Calculated properties

vacant O site near the boundary between non-crystalline ZrO2 and non-crystalline Al2O3 (site with 1 Al and 2 Zr neighbors in amorphous ZrO2, 1.7 Å away from interface 2) was studied in HISS (remark: one site in one model; a nearby site is lower; a lower state of another sort isn't counted; includes a wider rearrangement of the stack; the carrier is trapped on other atoms nearby; not converged with the cell's size; a lower structure may be missing; the same calculation in HSE06 missed its lab check), where its transition level above valence band of amorphous ZrO2 (+2/+1) equals 4.66 eV.
an O vacancy near the interface of amorphous ZrO2 on amorphous SiO2 (0.3 Å into the amorphous ZrO2 from interface 1, at a site bonded to 1 Si + 1 Zr) was studied in TASK (remark: one site in one model; a metastable level in HSE06; a lower structure may be missing; the same calculation in HSE06 missed its lab check), where its transition level above valence band of amorphous ZrO2 (+2/+1) equals 4.00 eV.